First-principles data

Compound; Symmetry; System; Functional; Remark; Result
Sc2PdCu2; P4/mbm; Nb substitutional on Sc (Nb_{Sc}), substitution level 1/12; DFT-r2SCAN; -; density of states within about 0.4 eV of the Fermi level 0.731 states/eV per atom
Sc5ZrN6; C2/m; -; DFT-HSE06; -; density of states within about 0.4 eV of the Fermi level 0.108 states/eV per atom
HfPd14Ag; P4/mmm; neutral Pd vacancy (site 5 of 5), 32-atom cell; r2SCAN+SOC; -; density of states within about 0.4 eV of the Fermi level 1.021 states/eV per atom
Ca5Ag; C2/m; -; MS-PBEl; -; density of states within about 0.4 eV of the Fermi level 1.007 states/eV per atom
VRh3; P63/mmc; neutral Rh-site vacancy (v_{Rh}), supercell of 24 atoms; DFT-HSE06; -; density of states within about 0.4 eV of the Fermi level 0.577 states/eV per atom
TaMnPd6; P4/mmm; Ti substitutional on Ta (Ti_{Ta}), substitution level 1/4; BEEF-vdW; -; "density of states within about 0.4 eV of the Fermi level 0.500 states/eV per atom; spin polarisation near the Fermi level 17.18 %; net spin moment of the cell 17.84 μB; largest spin moment on one atom 4.005 μB"
Ba2AuSb; P4/mmm; Sr substituting for Ba, 1 in 16; DFT-HSE06; -; density of states within about 0.4 eV of the Fermi level 0.271 states/eV per atom
Al4N3P; P3m1; -; TPSS; -; density of states within about 0.4 eV of the Fermi level 0.056 states/eV per atom
MgHfPd2; P63/mmc; neutral Hf-on-Mg antisite (Hf_{Mg}), supercell of 32 atoms; HSE03; -; density of states within about 0.4 eV of the Fermi level 0.534 states/eV per atom
Nb14WRh; Cmmm; -; DFT (LDA); -; density of states within about 0.4 eV of the Fermi level 1.074 states/eV per atom
La6Ga2NO; I4/mmm; -; DFT-PBEsol; -; density of states within about 0.4 eV of the Fermi level 0.603 states/eV per atom
Sc4Te4Se; C2/m; P substituting for Te (5-fold site), 1 in 12; DFT-PBEsol; -; density of states within about 0.4 eV of the Fermi level 0.401 states/eV per atom
TiV2MoSi2; Pm; -; r2SCAN+SOC; -; density of states within about 0.4 eV of the Fermi level 0.674 states/eV per atom
TiTaSn4; I4/mcm; Nb substitutional on Ti (Nb_{Ti}), substitution level 1/4; MS0; -; density of states within about 0.4 eV of the Fermi level 0.584 states/eV per atom
Zr3TaS8; R-3m; neutral C interstitial, 24-atom cell; TM; -; density of states within about 0.4 eV of the Fermi level 0.274 states/eV per atom
Cu6InSn; P-6m2; Ni substitutional on Cu (Ni_{Cu}) (site 2 of 2), substitution level 1/18; DFT-HSE06; doubtful; density of states within about 0.4 eV of the Fermi level 0.241 states/eV per atom
RuAg2Zn5; C2/m; -; DFT-PBEsol; doubtful; density of states within about 0.4 eV of the Fermi level 0.368 states/eV per atom
Hf4CuS8; I-4m2; neutral Hf vacancy, 26-atom cell; DFT-r2SCAN; -; density of states within about 0.4 eV of the Fermi level 0.360 states/eV per atom
Sc5SbBi4; Immm; neutral Sc-site vacancy (V_{Sc}) (site 1 of 3), supercell of 30 atoms; DFT (LDA); -; density of states within about 0.4 eV of the Fermi level 0.354 states/eV per atom
Rh5Co7; P3m1; -; SCAN; -; "density of states within about 0.4 eV of the Fermi level 0.903 states/eV per atom; spin polarisation near the Fermi level -36.86 %; largest spin moment on one atom 2.147 μB"
MgPd5Ga; P4/mmm; neutral Pd-on-Mg antisite (Pd_{Mg}), supercell of 28 atoms; mBEEF; -; density of states within about 0.4 eV of the Fermi level 0.731 states/eV per atom
Co6CuPd; Pmm2; -; DFT-PBEsol; -; "density of states within about 0.4 eV of the Fermi level 0.979 states/eV per atom; spin polarisation near the Fermi level -54.97 %; largest spin moment on one atom 1.605 μB; energy of mixing from Co3Cu and Co3Pd in the P-6m2 structure -13.30 meV/atom"
Rh3Ni2Pt2; Cmcm; -; DFT-r2SCAN; -; "density of states within about 0.4 eV of the Fermi level 1.132 states/eV per atom; spin polarisation near the Fermi level -21.78 %; largest spin moment on one atom 0.987 μB"
Zr4InC2Se; P-6m2; neutral In-site vacancy (V_{In}), supercell of 32 atoms; BLYP; -; density of states within about 0.4 eV of the Fermi level 0.370 states/eV per atom